Calculated properties

r²SCAN+rVV10 run on Ag16Hg7NiSn8Se8S24 in Cm finished: E_f = -0.28 eV per atom
r²SCAN run on HfTaN3 in Pnma finished: E_f = -1.47 eV per atom
r²SCAN run on Ca3Au2Bi2 in Immm finished: E_f = -0.81 eV per atom
r²SCAN run on LiCu2F5 in C2/c finished: E_f = -2.12 eV per atom
r²SCAN+rVV10 run on Ba2Ag5Sn3 in P4mm finished: E_f = -0.36 eV per atom
r²SCAN+rVV10 run on Ag8Cu8Zn8Sn7WSe32 in I-4 finished: E_f = -0.40 eV per atom
r²SCAN run on beta-Ga2O3 in C2/m finished: E_f = -2.09 eV per atom [experimental value: formation enthalpy = -1089.1 kJ/mol (monoclinic, 298 K)]
HSE06 run on Y3InO6 in Ia-3 finished: E_f = -3.17 eV per atom
r²SCAN run on Sr2RhZn in R3m finished: E_f = -0.37 eV per atom
r²SCAN run on C3As4 in P-43m, spin polarisation off finished: E_f = 0.87 eV per atom
r²SCAN+U run on PrFeGe2O7 in P21/c finished: E_f = -2.33 eV per atom
r²SCAN run on SrAg6Si2 in P4/mmm finished: E_f = -0.15 eV per atom